- RuCp2 adsorbed on bare θ-TaN(0001), ending in Ta, adsorbed without dissociation, 1.12/nm²: r2SCAN+rVV10 (remark: the program warned about an electronic state; partly dissociated, with a bond stretched by over 18%; the surface is metastable, as it has a lower form) E_def,surf 0.30 eV, adsorbate distortion energy 9.61 eV, adsorbate-surface interaction energy E_int at the adsorbed geometry -15.64 eV
- CH4 adsorbed on β-Si3N4(0001) with 6.0 Si-H and 6.0 NH per nm², coverage 0.67 per nm², intact: r2SCAN+rVV10 E_def,surf 0.00 eV, adsorbate distortion energy 0.00 eV, adsorbate-surface interaction energy E_int at the adsorbed geometry -0.17 eV, non-local van der Waals contribution to the adsorption energy -0.11 eV, adsorption ΔZPE 0.04 eV, highest-frequency harmonic mode of the adsorbate 3143 1/cm
- F2 on a suspended single layer of WS2, adsorbed without dissociation, 0.72/nm²: r2SCAN+rVV10 (remark: at best metastable, as a reacted form is lower in r2SCAN+rVV10) E_def,surf 0.00 eV, adsorbate distortion energy 0.00 eV, adsorbate-surface interaction energy E_int at the adsorbed geometry -0.12 eV, non-local van der Waals contribution to the adsorption energy -0.08 eV, adsorption ΔZPE 0.01 eV, highest-frequency harmonic mode of the adsorbate 985 1/cm
- HNMe2 adsorbed on bare anatase TiO2(001), coverage 0.78 per nm², intact: r2SCAN+rVV10 (remark: the real surface's reconstruction is left out; the surface is metastable, as it has a lower form; a bond of the surface opens) E_def,surf 0.63 eV, adsorbate distortion energy 0.10 eV, adsorbate-surface interaction energy E_int at the adsorbed geometry -2.80 eV, non-local van der Waals contribution to the adsorption energy -0.24 eV
- EtSH adsorbed on bare diamond(100), with symmetric dimers (2×1), adsorbed without dissociation, 0.99/nm²: r2SCAN+rVV10 (remark: a lower magnetic state wasn't used; at best metastable, as a reacted form is lower in r2SCAN+rVV10) E_def,surf 0.15 eV, adsorbate distortion energy 0.07 eV, adsorbate-surface interaction energy E_int at the adsorbed geometry -0.79 eV, non-local van der Waals contribution to the adsorption energy -0.32 eV
- otherwise bare RuO2(110) slab with adsorbed GaMe3, adsorbed without dissociation, 0.85/nm²: r2SCAN+rVV10 (remark: the slab's magnetism is unchecked; the slab's magnetism is probably much exaggerated; at best metastable, as a reacted form is lower in r2SCAN+rVV10) E_def,surf 0.38 eV, adsorbate distortion energy 1.40 eV, adsorbate-surface interaction energy E_int at the adsorbed geometry -3.52 eV, non-local van der Waals contribution to the adsorption energy -0.61 eV
- N2H4 adsorbed on bare In0.5Ga0.5As(110), coverage 0.69 per nm², intact: r2SCAN+rVV10 (remark: the alloy is an ordered stand-in) E_def,surf 0.17 eV, adsorbate distortion energy 0.13 eV, adsorbate-surface interaction energy E_int at the adsorbed geometry -1.72 eV, non-local van der Waals contribution to the adsorption energy -0.19 eV, adsorption ΔZPE 0.08 eV, highest-frequency harmonic mode of the adsorbate 3457 1/cm
- N2H4 adsorbed on fluorinated bixbyite Y2O3(111) with 3.1 bridging F per nm², adsorbed without dissociation, 0.52/nm²: r2SCAN+rVV10 E_def,surf 0.14 eV, adsorbate distortion energy 0.07 eV, adsorbate-surface interaction energy E_int at the adsorbed geometry -1.63 eV, non-local van der Waals contribution to the adsorption energy -0.21 eV, adsorption ΔZPE 0.08 eV, highest-frequency harmonic mode of the adsorbate 3521 1/cm
- GaMe3 adsorbed on hydroxylated monoclinic ZrO2(-111), with 2.3 terminal OH, 2.3 bridging OH and 2.3 H2O per nm², adsorbed without dissociation, 0.75/nm²: r2SCAN+rVV10 (remark: a bond of the surface opens) E_def,surf 0.57 eV, adsorbate distortion energy 0.31 eV, adsorbate-surface interaction energy E_int at the adsorbed geometry -2.01 eV, non-local van der Waals contribution to the adsorption energy -0.40 eV
- N2 on Ge(100)-(2×1) with each dimer atom capped by a single Cl, adsorbed without dissociation, 0.78/nm²: r2SCAN+rVV10 E_def,surf 0.00 eV, adsorbate distortion energy 0.00 eV, adsorbate-surface interaction energy E_int at the adsorbed geometry -0.09 eV, non-local van der Waals contribution to the adsorption energy -0.06 eV, adsorption ΔZPE 0.01 eV, highest-frequency harmonic mode of the adsorbate 2426 1/cm
- SiHCl3 on a fluorinated rutile SnO2(110) slab with 4.7 terminal and 4.7 bridging F per square nanometre, adsorbed without dissociation, 0.78/nm²: r2SCAN+rVV10 (remark: at best metastable, as a reacted form is lower in r2SCAN+rVV10) E_def,surf 0.01 eV, adsorbate distortion energy 0.00 eV, adsorbate-surface interaction energy E_int at the adsorbed geometry -0.44 eV, non-local van der Waals contribution to the adsorption energy -0.31 eV, adsorption ΔZPE 0.01 eV, highest-frequency harmonic mode of the adsorbate 2300 1/cm
- (1,3-cyclohexadiene)(methylcyclopentadienyl)iridium adsorbed on Ir(111), with a quarter layer of O in fcc hollows (2×2), adsorbed without dissociation, 0.98/nm²: r2SCAN+rVV10 (remark: partly dissociated, with a bond stretched by over 18%; a bond of the surface opens) E_def,surf 2.39 eV, adsorbate distortion energy 5.85 eV, adsorbate-surface interaction energy E_int at the adsorbed geometry -10.39 eV, non-local van der Waals contribution to the adsorption energy -1.29 eV
- WCl5/Si0.5Ge0.5(100)-p(2×2), bare surface, buckled dimers, adsorbed without dissociation, 0.82/nm²: r2SCAN+rVV10 (remark: distant slab atoms move, so it may depend on the cell's size; one random arrangement of the alloy; at best metastable, as a reacted form is lower in r2SCAN+rVV10) E_def,surf 1.66 eV, adsorbate distortion energy 3.62 eV, adsorbate-surface interaction energy E_int at the adsorbed geometry -7.77 eV, non-local van der Waals contribution to the adsorption energy -0.54 eV, adsorption ΔZPE 0.02 eV, highest-frequency harmonic mode of the adsorbate 414 1/cm
- SiMe4 adsorbed on hydroxylated bixbyite In2O3(111), with 3.4 bridging OH per nm², adsorbed without dissociation, 0.56/nm²: r2SCAN+rVV10 E_def,surf 0.01 eV, adsorbate distortion energy 0.04 eV, adsorbate-surface interaction energy E_int at the adsorbed geometry -0.65 eV, non-local van der Waals contribution to the adsorption energy -0.35 eV
- InCl3 adsorbed at the bare (-111) face of monoclinic HfO2, adsorbed without dissociation, 0.76/nm²: r2SCAN+rVV10 E_def,surf 1.13 eV, adsorbate distortion energy 1.00 eV, adsorbate-surface interaction energy E_int at the adsorbed geometry -5.19 eV, non-local van der Waals contribution to the adsorption energy -0.51 eV, adsorption ΔZPE 0.03 eV, highest-frequency harmonic mode of the adsorbate 372 1/cm
- SiH2(NHtBu)2 adsorbed on bare GaN(10-10), adsorbed without dissociation, 0.55/nm²: r2SCAN+rVV10 (remark: partly dissociated, with a bond stretched by over 18%) E_def,surf 0.99 eV, adsorbate distortion energy 4.73 eV, adsorbate-surface interaction energy E_int at the adsorbed geometry -9.54 eV, non-local van der Waals contribution to the adsorption energy -0.82 eV
- NH2 on the (0001) face of α-quartz SiO2 with 9.7 F per nm², adsorbed without dissociation, 0.70/nm²: r2SCAN+rVV10 E_def,surf 1.03 eV, adsorbate distortion energy 0.05 eV, adsorbate-surface interaction energy E_int at the adsorbed geometry -1.54 eV, non-local van der Waals contribution to the adsorption energy -0.12 eV, adsorption ΔZPE 0.15 eV, highest-frequency harmonic mode of the adsorbate 3547 1/cm
- HNMe2 adsorbed on Pt(111), with a quarter layer of O in fcc hollows (2×2), adsorbed without dissociation, 0.94/nm²: r2SCAN+rVV10 E_def,surf 0.17 eV, adsorbate distortion energy 0.07 eV, adsorbate-surface interaction energy E_int at the adsorbed geometry -1.82 eV, non-local van der Waals contribution to the adsorption energy -0.44 eV
- trisilylamine adsorbed on hydroxylated wurtzite ZnO(0001), with 5.6 bridging OH per nm², adsorbed without dissociation, 0.92/nm²: r2SCAN+rVV10 (remark: the slab has an unscreened polarization field; at best metastable, as a reacted form is lower in r2SCAN+rVV10; a bond of the surface opens) E_def,surf 2.38 eV, adsorbate distortion energy 3.98 eV, adsorbate-surface interaction energy E_int at the adsorbed geometry -7.99 eV, non-local van der Waals contribution to the adsorption energy -0.57 eV
- SiMe3Cl adsorbed on amorphous Ta2O5 with 4.7 OH per nm², adsorbed without dissociation, 0.79/nm²: r2SCAN+rVV10 (remark: one small patch, and a learned potential made the glass; the surface is metastable, as it has a lower form; at best metastable, as a reacted form is lower in r2SCAN+rVV10) E_def,surf 0.13 eV, adsorbate distortion energy 0.03 eV, adsorbate-surface interaction energy E_int at the adsorbed geometry -0.96 eV, non-local van der Waals contribution to the adsorption energy -0.42 eV
- InMe3 adsorbed on a free monolayer of MoSe2, adsorbed without dissociation, 0.66/nm²: r2SCAN+rVV10 E_def,surf 0.00 eV, adsorbate distortion energy 0.04 eV, adsorbate-surface interaction energy E_int at the adsorbed geometry -0.61 eV, non-local van der Waals contribution to the adsorption energy -0.36 eV
- SF6 on an unsupported h-BN monolayer, adsorbed without dissociation, 0.74/nm²: r2SCAN+rVV10 E_def,surf 0.00 eV, adsorbate distortion energy 0.00 eV, adsorbate-surface interaction energy E_int at the adsorbed geometry -0.24 eV, non-local van der Waals contribution to the adsorption energy -0.17 eV
- Co2(CO)6(HC≡CtBu) adsorbed on the clean Al(111) surface, adsorbed without dissociation, 0.91/nm²: r2SCAN+rVV10 (remark: at best metastable, as a reacted form is lower in r2SCAN+rVV10) E_def,surf 0.00 eV, adsorbate distortion energy 0.01 eV, adsorbate-surface interaction energy E_int at the adsorbed geometry -0.72 eV, non-local van der Waals contribution to the adsorption energy -0.58 eV
- ZrCl4 on unpassivated TiC(100), adsorbed without dissociation, 0.82/nm²: r2SCAN+rVV10 E_def,surf 0.49 eV, adsorbate distortion energy 2.36 eV, adsorbate-surface interaction energy E_int at the adsorbed geometry -5.72 eV, non-local van der Waals contribution to the adsorption energy -0.69 eV, adsorption ΔZPE 0.04 eV, highest-frequency harmonic mode of the adsorbate 348 1/cm